Calculated properties

compound, space group, system, theory, remark, force constant k of the Er–As stretch (4 nearest As atoms) [eV/Å²]
zinc-blende InAs, F-43m, "Er on In's site, neutral", r²SCAN, the host's gap nearly or wholly closes in this functional, 6.0